First-principles data

monoclinic Mn3FeBC3 (Pm); r2SCAN; mean distance from B to its 2 nearest neighbours 1.636 Å; mean distance from C to its 2 nearest neighbours 1.833 Å
monoclinic Ta2W4GaB7 (C2); r2SCAN; mean distance from B to its 2 nearest neighbours 1.875 Å; mean distance from Ga to its 2 nearest neighbours 2.035 Å